Calculated properties

According to r2SCAN+rVV10, a 4-atom Ru cluster on hydroxylated monoclinic HfO2(-111), with 2.3 terminal OH and 2.3 bridging OH per nm² (unreacted with the surface) (remark: this method missed its lab check; rests on an intact structure that is metastable against reacting with the surface) has an energy of the heaped or upright form relative to the flat-lying form of 0.07 eV.